At the RPBE//rev-vdW-DF2 level, the reaction CHCHCCHO* → CHCHCCO* + H* on Ir(100) (remark: not checked against measurements) shows a ΔEr (each adsorbed species calculated separately) of -0.14 eV. At the r2SCAN+rVV10 level, the etch step (*Si)2(*SiCl)SiCl + H(g) → (*Si)(*SiCl)SiHCl + *Si• (H• breaking the Si-Si back bond) on Si(100)-(2×1), with one Cl on each dimer atom (1.18 nm² cell) (remark: the saddle may be that of another motion) shows a Si-H separation at the saddle point (bond formed in the reaction) of 3.75 Å, a Si-Si interatomic distance at the saddle point, a bond the reaction breaks of 2.36 Å and a lower bound on the barrier's imaginary frequency along the reaction coordinate at the transition state of 86 cm^-1. At the r2SCAN+rVV10 on rescaled rev-vdW-DF2 geometries level, inward diffusion of C at the Ni/Si-terminated NiSi(010) surface (axes b < a < c, 1.7 C atoms/nm², from its most stable site up to 2.15 Å deep to that 2.15 to 4.3 Å deep) (remark: not checked against measurements; a host atom moved far off its site; the saddle leads to a state with a displaced host atom) shows an effective barrier for the overall process, ZPE not included of 1.81 eV. At the r2SCAN level, the TaN (44-83) twin boundary (WC type) (remark: a lower structure may exist) shows a closest N-N approach of 2.64 Å, a nearest-neighbour N–Ta spacing (minimum) of 1.95 Å and a closest Ta-Ta approach of 2.78 Å. According to LAK on r2SCAN geometries, an O atom (bonded to 3 Ga; 3.43 Å from the defect) at an O vacancy (charge +2; the missing O was bonded to 3 Ga; nearest metals Ga at 1.8 Å, Ga at 2.4 Å, Ga at 2.6 Å, Ga at 2.9 Å and Ga at 3.3 Å) in amorphous Ga-Zn-O with Ga:Zn = 5:1 (remark: such values missed their lab check; a learned potential made the glass; includes a lasting rearrangement of the glass) has a ¹⁷O C_Q of 4.88 MHz. At the DD-r2SCAN level, a complex of a F-on-O substitution and a Ti-on-Hf substitution in zircon-type HfSiO4 (energetically preferred configuration in each charge state) (remark: not checked against measurements) shows a relaxation volume in charge state +1 with the Fermi level at the valence band maximum of -5.8 Å^3, a defect relaxation volume in charge state +1 at EF = E_CBM of -1.9 Å^3, a slope of defect formation energy vs. (001) biaxial tensile strain, charge state +1, Fermi level at VBM of 161 meV/%, a dE_f/dε for uniaxial stress ∥ [100] (ε > 0 in tension, q = +1, EF = E_VBM, min. over orientations) of 45 meV/% and a maximum strain derivative of the defect formation energy over orientations, uniaxial tension along [100], charge state +1, Fermi level at the VBM of 108 meV/%. At the r2SCAN level, a complex of a Ge-on-Al substitution and a N vacancy in AlN (spin magnetic moments of 0 and 1 μB in charge states 0 and -1, respectively, metastable in charge state 0) (remark: one charge is never the lowest (negative U); such energies were too low in their lab check) shows an Eem^vert (e⁻ capture, initial q = 0) of 0.07 eV, a Franck-Condon photoionization energy for electron release from charge -1 of 1.61 eV, a vertical luminescence energy for valence-band hole capture, initial defect charge -1 of 3.29 eV and a vertical hole photoionization energy of the defect in charge state 0 of 4.83 eV. According to rev-vdW-DF2, H transfer to the surface (SiH3Cl* → SiH2Cl* + H*) on the Si-terminated Mo3Si(110) slab with a preadsorbed Br layer of 7.4 atoms nm⁻² (cell cross-section 1.35 nm^2) (remark: this method missed its lab check on clean surfaces' barriers; the layer rearranges into a higher form than its reference, and a lower one may exist) has an Ea from the adsorbed reactant of 0.85 eV, a reverse activation energy relative to the separately adsorbed products of 0.43 eV and an ETS − E(gas-phase reactant) of 0.59 eV. At the r2SCAN molecular dynamics level, one impact of a neutral 50 eV Ar atom on clean (0001)-oriented ruthenium surface (impact along the surface normal, target point offset 0.1 Å from the center of the largest top-layer opening, initial lateral distances 1.46 and 1.58 Å to top Ru atoms, substrate temperature 0 K, depths referenced to the highest host atom, positive inward) (remark: one trajectory, not a mean) shows a projectile kinetic energy at 28.8 fs of 15.78 eV, a projectile kinetic energy at 38.7 fs of 2.08 eV, a projectile kinetic energy at 59.6 fs of 3.83 eV, a projectile kinetic energy at 87.7 fs of 4.92 eV, a projectile kinetic energy at 114 fs of 5.14 eV and a projectile kinetic energy at 140.1 fs of 5.11 eV. At the r2SCAN level, Bi on Ta's site in Ta3N5 [Cmcm] (on the 4c site with 6 N neighbours at a mean 2.08 Å) shows a QTAIM charge of the Bi atom with the defect in the +4 charge state of 1.69 e, a QTAIM charge of the Bi atom with the defect in the 0 charge state of 2.29 e and a QTAIM charge of the Bi atom with the defect in the -2 charge state of 1.86 e. According to DD-PBE0 on HSE06 geometries, a complex of a Mg-on-In substitution and P on the In site in InP (charge 0, spin 1/2, about C1 symmetry, nucleus: P with 1 P at 2.27 Å and 3 In at 2.61 to 2.68 Å, 4.0 Å from the atom with the most spin) has a local spin population from Voronoi analysis of 0.066 electrons. According to HSE06-D3//r2SCAN+rVV10, tetrakis(dimethylamido)hafnium(IV) on the clean InAs(110) surface (molecular adsorption, coverage 0.64 nm⁻²) (remark: the same calculation in r2SCAN+rVV10 missed its lab check) has an Ead (negative values indicate attraction to the surface) of -2.10 eV. At the PBEsol level, Mg diffusion along the fcc Al Σ3[1-10](112) STGB (remark: the same calculation in r2SCAN missed its lab check) shows an energy of Mg in the substitutional position above its ground-state configuration there of 0.00 eV, a relative energy of the substitutional Mg–vacancy pair on Al sites, referenced to the most stable Mg state there of 0.54 eV and a relative energy of the Mg interstitial or interstitialcy, referenced to the most stable Mg state there of 0.71 eV. At the LAK ΔSCF on r2SCAN geometries level, the metal atom (of those within 4 Å) whose 1s level changes most at an O vacancy (charge +2) in amorphous In-Ga-O with In:Ga = 1:5 (remark: not checked against measurements; a learned potential made the glass; some sites aren't minima in HSE06; most sites include a lasting rearrangement of the glass) shows a 1σ scatter in ΔEB(In 3d) over 6 sites where the atom is In of 0.19 eV. According to RPBE//rev-vdW-DF2, CO adsorbed on Si/Ti-terminated Ti5Si3(0001) (remark: the same calculation in rev-vdW-DF2 missed its lab check; the program warned about an electronic state) has an adsorption energy, with more negative values meaning stronger binding of -1.80 eV and a formation energy relative to CH4(g), H2O(g) and H2(g) of 0.92 eV. At the r2SCAN+rVV10 level, the reaction Hf-O + H2S → Hf-SH + H-O of one molecule with one Hf-O bond in amorphous HfO2 (mean over 3 typical bonds) (remark: this method missed its lab check on reaction energies; a learned potential made the glass; the search is unsure in glasses with a metal; many such bonds gave no path; at some sites the attacked bond doesn't fully break; at some sites it includes a lasting rearrangement of the glass) shows a reaction energy ΔE referenced to the isolated molecule and the bare glass, negative if favorable of 2.97 eV. According to HSE06, Pt in an interstitial position in GaAl7N8 [Cm, monoclinic] (ordered alloy) (remark: a lower state may be missing; not converged with the cell's size; spin-orbit coupling matters here, and is left out; less sure for a partly filled d or f shell; a charge may not be stable; the host's gap may be too narrow; this method missed its lab check) has an acceptor level (0/-1) above Ev of 4.46 eV and an acceptor level (0/-1) below Ec of 0.77 eV. According to HSE06 on r2SCAN geometries, an O atom (bonded to 1 In, 1 Ga and 1 Zn; 3.39 Å from the defect) at an O vacancy with one H 4.1 Å away (charge +1; as H on metal; the missing O was bonded to 2 Ga and 1 Zn; the metals nearest to the vacant site are Zn at 2.0 Å, Ga at 2.5 Å, Ga at 3.3 Å, In at 3.6 Å and In at 3.7 Å) in reduced-density amorphous InGaZnO4 (ρ = 4.75 g cm⁻³) (remark: such values missed their lab check; a learned potential made the glass; includes a lasting rearrangement of the glass) has a ¹⁷O C_Q of 5.96 MHz. At the RPBE//rev-vdW-DF2 level, SiHF3(ads) on CoSi2(110) with Co/Si termination (remark: the same calculation in rev-vdW-DF2 missed its lab check) shows an adsorption energy, with more negative values meaning stronger binding of 0.07 eV and a formation energy relative to HF(g), SiH4(g) and H2(g) of -3.45 eV. At the r2SCAN level, an O atom (bonded to 2 In and 1 Ga; to 3 In and 1 Ga without the defect; 2.90 Å from the defect) at an O vacancy holding one H (charge +1; as H on metal; the missing O was bonded to 3 In; nearest metals In at 2.1 Å, In at 2.2 Å, In at 2.2 Å, In at 3.0 Å and In at 3.5 Å) in amorphous In-Ga-Zn-O (In:Ga:Zn = 4:1:1) (remark: not checked against measurements; a learned potential made the glass; without the cell's charged background, about 0.2 eV higher per unit of positive charge; with the core hole its sign may differ) shows an initial-state oxygen 1s core-electron binding energy minus its mean value in the film without defects of 0.59 eV and an initial-state ΔBE(O 1s) vs. the same atom without the defect of 0.08 eV. According to r2SCAN, a Zn atom (bonded to 4 O; 2.27 Å from the defect) at interstitial H (charge +1; as a hydroxyl; nearest metals Zn at 2.3 Å, Zn at 2.5 Å, Zn at 2.5 Å, Zn at 2.6 Å and Ga at 2.8 Å) in amorphous In-Ga-Zn-O (In:Ga:Zn = 2:1:3) (remark: such values missed their lab check; a learned potential made the glass; the sign means little, as η is near 1) has a nuclear quadrupole coupling constant C_Q of ⁶⁷Zn of 25.7 MHz and an asymmetry parameter η of the electric field gradient tensor of 0.91. According to LAK on r2SCAN geometries, a Ga atom (bonded to 5 O; 3.43 Å from the defect) at an O vacancy holding one H (charge +1; as H on metal; the missing O was bonded to 2 In and 1 Ga; nearest metals Ga at 1.7 Å, In at 2.1 Å, In at 2.3 Å, Ga at 3.4 Å and Ga at 3.5 Å) in amorphous In-Ga-O with In:Ga = 1:2 (remark: such values missed their lab check; a learned potential made the glass) has a NQCC C_Q for Ga-71 of 21.5 MHz. At the RPBE//rev-vdW-DF2 level, the surface step Rh(acac)3* → Rh(CH3C(O)CHC(CH2)O)(acac)2* + H* on a slab of Rh(211) carrying 5.6 preadsorbed Al atoms per nm² (1.78 nm² cell, acac: acetylacetonate) (remark: the reactant is unbound in this method, so this means little) shows an Ea from the adsorbed reactant of 0.51 eV. According to B3LYP-D4/C-PCM, the third transition state in the aqueous cleavage of the Si-O bond of Si(OH)F2-OH by HF2⁻ with NH4⁺ (3 further explicit waters, etchant at 1 mol/L, its parts already together, associative path; at this point: Si-O breaks) has a Si–O distance to the leaving group of 2.772 Å and an abs(ν_imag) of 58 cm^-1.